Calculated properties

compound  symmetry  method  result
Cs2US2Br4  C2/m  r²SCAN+rVV10  heat of formation -1.61 eV per atom
UCo6Ge6  P6/mmm  r²SCAN  computed bandgap 0.00 eV